{"formula": "InGa3BBi5", "sg": "R3m", "xc": "PET-MAD-S 1.6 (machine-learned potential)", "lowest q = 0 optical phonon frequency ν_opt (minus sign if imaginary) [cm^-1]": 25.22}
{"formula": "MnFe5Ni", "sg": "R3m", "xc": "MACE-MPA-0 (machine-learned potential)", "lowest q = 0 optical phonon frequency ν_opt (minus sign if imaginary) [cm^-1]": 44.13}
{"formula": "FrKNaSb", "sg": "P-3m1", "xc": "PET-MAD-S 1.6+D3(BJ) (machine-learned potential)", "lowest q = 0 optical phonon frequency ν_opt (minus sign if imaginary) [cm^-1]": 28.30}
{"formula": "TaPd2Cu", "sg": "I4/mmm", "xc": "PET-OMat-S (machine-learned potential)", "lowest q = 0 optical phonon frequency ν_opt (minus sign if imaginary) [cm^-1]": 136.6}
{"formula": "AuScSe2", "sg": "P3m1", "xc": "PET-OMAD-S+D3(BJ) (machine-learned potential)", "lowest q = 0 optical phonon frequency ν_opt (minus sign if imaginary) [cm^-1]": 37.74}
{"formula": "LiHf3O6", "sg": "Cm", "xc": "MACE-MPA-0 (machine-learned potential)", "lowest q = 0 optical phonon frequency ν_opt (minus sign if imaginary) [cm^-1]": 76.49}
{"formula": "C12H12S4", "sg": "P21/c", "case": "at 6 GPa", "xc": "rVV10", "remark": "doubtful: the cell isn't fully relaxed", "lowest q = 0 optical phonon frequency ν_opt (minus sign if imaginary) [cm^-1]": 33.36}
{"formula": "LaCdIn5", "sg": "P4/mmm", "xc": "DFT-PBEsol", "lowest q = 0 optical phonon frequency ν_opt (minus sign if imaginary) [cm^-1]": 39.87}
{"formula": "MnIrCoAl", "sg": "P4/nmm", "xc": "rVV10", "lowest q = 0 optical phonon frequency ν_opt (minus sign if imaginary) [cm^-1]": 96.16}
{"formula": "La2Ti2O7", "sg": "P21", "xc": "DFT-r2SCAN", "lowest q = 0 optical phonon frequency ν_opt (minus sign if imaginary) [cm^-1]": 38.61, "average ε_∞": 5.169, "long-wavelength index of refraction (isotropic average)": 2.273}
{"formula": "Zr6C", "sg": "P-31m", "xc": "DFT-HSE06", "lowest q = 0 optical phonon frequency ν_opt (minus sign if imaginary) [cm^-1]": 122.3}
{"formula": "Ca3ZnO", "sg": "Pm-3m", "xc": "DFT (LDA)", "lowest q = 0 optical phonon frequency ν_opt (minus sign if imaginary) [cm^-1]": 108.7}
{"formula": "Au3VSSe3", "sg": "R3m", "xc": "PET-OMat-S+D3(BJ) (machine-learned potential)", "lowest q = 0 optical phonon frequency ν_opt (minus sign if imaginary) [cm^-1]": 17.03}
{"formula": "TiNb3Co2Si4", "sg": "C2", "xc": "PET-OMat-S (machine-learned potential)", "lowest q = 0 optical phonon frequency ν_opt (minus sign if imaginary) [cm^-1]": -52.05}
{"formula": "Ba2IrZnSe6", "sg": "Fm-3m", "xc": "DFT-PBEsol", "lowest q = 0 optical phonon frequency ν_opt (minus sign if imaginary) [cm^-1]": -76.80}
{"formula": "Y3Cu2Au", "sg": "P4/mmm", "xc": "PET-OMat-S (machine-learned potential)", "lowest q = 0 optical phonon frequency ν_opt (minus sign if imaginary) [cm^-1]": 55.60}
{"formula": "In5AuSb6", "sg": "C222", "xc": "PET-MAD-S 1.6 (machine-learned potential)", "lowest q = 0 optical phonon frequency ν_opt (minus sign if imaginary) [cm^-1]": 34.69}
{"formula": "Hf4MoGe3", "sg": "I4/mcm", "xc": "PET-MAD-S 1.6 (machine-learned potential)", "lowest q = 0 optical phonon frequency ν_opt (minus sign if imaginary) [cm^-1]": 66.12}
{"formula": "TiRuFeAl", "sg": "F-43m", "xc": "DFT-r2SCAN", "lowest q = 0 optical phonon frequency ν_opt (minus sign if imaginary) [cm^-1]": 164.5}
{"formula": "ordered Cd0.5Zn0.5Pd", "sg": "Fm-3m", "xc": "DFT-PBEsol", "lowest q = 0 optical phonon frequency ν_opt (minus sign if imaginary) [cm^-1]": 127.7}
{"formula": "ordered Ga0.2Al0.8P", "sg": "I-4m2", "xc": "MACE-MPA-0 (machine-learned potential)", "lowest q = 0 optical phonon frequency ν_opt (minus sign if imaginary) [cm^-1]": 87.72}
{"formula": "Co6TaSi4", "sg": "P-6m2", "xc": "PET-OMat-S (machine-learned potential)", "lowest q = 0 optical phonon frequency ν_opt (minus sign if imaginary) [cm^-1]": 69.78}
{"formula": "ordered Al0.5Ga0.5", "sg": "R-3m", "case": "(0001) plane strained biaxially by -1%", "xc": "DFT (LDA)", "remark": "doubtful: the k-mesh, or the interpolation on it, may be too coarse", "lowest q = 0 optical phonon frequency ν_opt (minus sign if imaginary) [cm^-1]": 87.44}
{"formula": "MgPb3Sn2S6", "sg": "P3m1", "xc": "PET-OMat-S (machine-learned potential)", "lowest q = 0 optical phonon frequency ν_opt (minus sign if imaginary) [cm^-1]": 27.71}